Simulation summary

NTa (P-6m2), cleavage fracture on a (10-10) plane decorated with O_N substitutional defects, WC-type structure, 2.95 O per nm² or 1 per 4 primitive cells of the plane, neutral cell, cut between atomic planes 1.70 Å apart, with N outermost on one side and Ta on the other | r2SCAN+rVV10 on r2SCAN geometries (remark: not checked against measurements; r2SCAN probably overstates the clean faces' magnetism) | change in unrelaxed cleavage energy per O atom with respect to the pristine crystal: -2.95 eV | critical stress σc for rigid cleavage, estimated at the r²SCAN peak-stress opening: 59.3 GPa | relative change in peak traction compared with the pure crystal, estimated at the r2SCAN peak opening: -8.7 %
NTi (Fm-3m), cleavage fracture on a (100) plane decorated with O_N substitutional defects, 2.79 O per nm² or 1 per 4 primitive cells of the plane, neutral cell, cut between atomic planes 2.12 Å apart, with Ti and N outermost on both sides | r2SCAN meta-GGA (remark: not checked against measurements) | change in unrelaxed cleavage energy per O atom with respect to the pristine crystal: -0.30 eV | peak tensile stress in unrelaxed cleavage: 30.9 GPa | relative change in peak traction with respect to the pure crystal: -3.5 %
Co (P63/mmc), cleavage through a sheet of interstitial O in the (0001) plane, 4.78 O per nm² or 1 per 4 primitive cells of the plane, neutral cell, cut between atomic planes 1.98 Å apart | r2SCAN+rVV10 on rescaled PBEsol geometries (remark: not checked against measurements) | change in unrelaxed cleavage energy per O atom with respect to the pristine crystal: -2.20 eV | σ_max of the rigid traction–separation curve (estimated at the PBEsol peak position): 26.3 GPa | relative change in maximum cleavage stress compared with the pristine crystal, estimated at the PBEsol peak-stress separation: -28.7 %